First-principles data

amorphous InGaZnO4 generated with a cooling rate of 3 K/ps, In atom (neighbours O at 2.16, 2.20, 2.22, 2.23, 2.39 and 2.42 Å; nearest metal Ga at 3.15 Å; 2.05 Å from the defect) at an O vacancy (charge +1; the missing O was bonded to 1 In, 1 Ga and 1 Zn; nearest metals Ga at 1.9 Å, In at 2.1 Å, Zn at 2.2 Å, Ga at 3.6 Å and Ga at 3.7 Å) by HSE06 on r2SCAN geometries (remark: a learned potential made the glass; this form is never the stable one in HSE06) → s-projected atomic spin population (PAW sphere) 0.010 electrons, atomic p spin population (PAW sphere) 0.007 electrons, on-site d spin population (PAW sphere) 0.003 electrons